Simulation summary

## Hf0.5Zr0.5O2:(La,W) in the polar Pca2₁ phase, on 6.25% and 3.12% of cation sites respectively, mechanically free, single SQS configuration Zr15Hf14La2WO64, uniform polarization flip, spacer layers turn polar and polar layers turn into spacers
HSE06 on r2SCAN+rVV10 geometries results
remark: not checked against measurements
switching barrier: 34.6 meV per formula unit

## bare Mo(110), Ti atom (in Br4Ti; bonded to 4 Br, and to 4 Mo of the surface) of reacted TiBr4 (split into Br2Ti (on Mo) and 2 × Br (on Mo)), coverage 0.89 per nm²
r2SCAN ΔSCF on r2SCAN+rVV10 geometries results
remark: its lab check passed, but had no case like this; its calibration, in a metal, may not carry over; other products may be lower; less sure for a transition metal in a compound
core-level Ti 2p3/2 binding energy (from the Fermi level, calibrated to one measured line): 454.20 eV

## clean AlN(10-10) surface, ordered monolayer of the thiol C10H5F17S (R-SH → RS* + H*, R = 1H,1H,2H,2H-perfluorodecyl, H* on a surface anion), 3.24 molecules/nm², 1 per cell
BEEF-vdW on rev-vdW-DF2 geometries results
remark: this kind of calculation missed its lab check; such changes were mostly too negative
change in work function on coating (the step in the vacuum level, with no band bending): 0.75 eV

## gas-phase silylation Ni(dmap)2 + SiH2Cl2 → Ni(SiHCl2)(dmap) + Hdmap, Hdmap: 1-dimethylamino-2-propanol, dmap: 1-dimethylamino-2-propoxide
PBE0-D3(BJ)//ωB97X-D3(BJ) (ωB97X-V for some structures) results
remark: not checked against measurements
transition-state enthalpy at 298 K (relative to the separated reactants, triplet path, step 1 of 2): 27.0 kJ/mol

## gas-phase dissociative ionization e⁻ + SiMe3(NHtBu) → SiMe2(NHtBu)⁺ + CH3 + 2 e⁻
CCSD(T)//ωB97X-D3(BJ) results
remark: not checked against measurements
thermochemical threshold energy at 0 K: 9.31 eV

## clean (110) surface of AlSb, reaction Sb(CH3)3(g) → Sb(CH3)2* + CH3* (dissociative adsorption; Sb(CH3)2 goes to the Sb atom and CH3 to the Al atom) at two bonded surface atoms (bare Al and bare Sb), cell cross-section 1.61 nm² parallel to the surface
rev-vdW-DF2//r2SCAN+rVV10 results
remark: not checked against measurements
adsorption energy before reaction (negative if bound): -1.01 eV
reaction energy (from the separated reactants to the product): -1.49 eV

## 3C-GaP, Os(Ga), net spin moment: 1 μB for charge 0, 2 μB for charge -1
DFT (r2SCAN) results
remark: the spin is unsure; such barriers missed their lab check, and real ones can be far lower
Marcus capture barrier (electron capture at charge 0): 0.25 eV
Marcus capture barrier (hole capture at charge -1): 2.04 eV

## amorphous phase of In-Ga-Zn-O with 1:3:6 cation stoichiometry, Zn atom (bonded to 4 O; to 5 O without the defect; 3.82 Å from the defect) at interstitial H (charge -1; as H on metal; nearest metals Zn at 1.7 Å, Zn at 1.7 Å, Ga at 2.9 Å, Zn at 3.1 Å and Ga at 3.4 Å)
HSE06 on r2SCAN geometries results
remark: such values missed their lab check; a learned potential made the glass; usually not the lowest form at this charge
quadrupole coupling C_Q of ⁶⁷Zn: 50.0 MHz

## a free-standing (111) film of 6 cation layers cut from polar orthorhombic (Pca21) ZrO2, polar axis c, 1×2 cell, with 2 × (OH⁻ added on the positive face and H⁺ added on the negative face), doped with 1 Si for Zr per 92 Å² cell, dopants in the middle layers
r2SCAN on r2SCAN+rVV10 geometries results
remark: not checked against measurements; sensitive to the arrangement of H; its sign can depend on which middle layer the dopants took
change on doping in the vacuum-level step (polarization's positive face minus polarization's negative face): -0.40 eV

## N2H4 adsorbed on Ru(0001) precovered with 1.9 (MeCp) per nm², 1.59 nm² cell
optB88-vdW//rev-vdW-DF2 results
remark: the same calculation in rev-vdW-DF2 missed its lab check on clean surfaces
adsorption energy (negative if bound): -1.15 eV

## W-N scission by HCl at an oxidized W nitride surface (aqueous, cluster model WO2(OH)-NHWO2OH), with 3 extra waters treated explicitly, 1 mol L⁻¹ preassembled etchant, metal first coordinates the incoming group
ωB97M-V/C-PCM//B3LYP-D4 results
remark: this method missed its lab check; the metal has fewer neighbors than in many solids, so may react far more easily than its film; the metal may hold too few waters; ωB97M-V's barriers on metals are below measured ones; forms with a further bridge, which can be much lower, were left out
Gibbs energy barrier at 25 °C (largest rise from the reactants or any minimum reached first): 40.9 kJ/mol
log10 of the Eyring rate per bond in s⁻¹ (25 °C, 1 mol/L of preassociated etchant): 5.6

## aminated monoclinic HfO2(001), with 3.8 bridging NH2 and 3.8 bridging OH per nm², band of the O-H stretch of hydrogen-bonded OH bonded to two Hf (the higher in wavenumber of 2 such; one mode per cell) at the reacting site after the step N-H* + HfCl4 → N-HfCl3* + HCl, 1.1 nm² cell
DFT (PBEsol) results
remark: such values missed their lab check in r2SCAN+rVV10; the product may have lower forms
harmonic wavenumber: 2625 cm-1

## (001)-oriented tetragonal P4mm PbTiO3 sandwiched between a SrO-terminated SrRuO3(001) bottom electrode and a SrO-terminated SrMoO3(001) top electrode, electrodes shorted, 17 cation planes thick, ending in TiO2, cubic perovskite SrRuO3 and cubic perovskite SrMoO3 strained to fit the film, abrupt single-domain model, polarized away from the top interface, reached by spontaneous reversal from the opposite polarity, at the interface that the polarization points away from
r2SCAN+rVV10 results
remark: not checked against measurements
areal density of contacts from the film's Ti to the electrode's Sr: 26.6 per nm²
shortest length of contacts from the film's Ti to the electrode's Sr: 3.35 Å
mean length of contacts from the film's Ti to the electrode's Sr: 3.35 Å
areal density of contacts from the film's Pb to the electrode's Sr: 6.6 per nm²
shortest length of contacts from the film's Pb to the electrode's Sr: 4.05 Å
mean length of contacts from the film's Pb to the electrode's Sr: 4.05 Å

## a-InGaO (In:Ga = 3:1), In atom (bonded to 6 O; 3.73 Å from the defect) at an O vacancy holding two H (charge 0; as two H on metals; the missing O was bonded to 4 In; nearest metals In at 2.2 Å, In at 2.2 Å, In at 2.2 Å, In at 2.4 Å and In at 3.7 Å)
DFT (r2SCAN) results
remark: such values missed their lab check, which had only other elements; a learned potential made the glass
quadrupole coupling C_Q of ¹¹⁵In: 108 MHz
field-gradient asymmetry η: 0.37

## cubic KO3Ta (Pm-3m), cubic perovskite structure, relaxed shear deformation along [1-10] on (110)
DFT (r2SCAN) results
remark: past the first instability in r2SCAN
strain energy (at 1.4% shear strain): 1.5 meV/atom
strain energy (at 3.5% shear strain): 9.2 meV/atom
strain energy (at 7% shear strain): 36.5 meV/atom
strain energy (at 10.5% shear strain): 80.4 meV/atom
strain energy (at 14% shear strain): 138.6 meV/atom
strain energy (at 17.5% shear strain): 208.8 meV/atom

## an O vacancy with added NH near the interface of amorphous La2O3 on amorphous SiO2, 0.5 Å into the amorphous La2O3 from interface 1
DFT (r2SCAN) results
remark: one site in one model; the glass itself may hold the carrier; the passivant doesn't stay bonded at the defect; includes a wider rearrangement of the stack; its depth differs with its charge; the same calculation in HSE06 missed its lab check
transition level above valence band of amorphous La2O3 (0/-2): 3.40 eV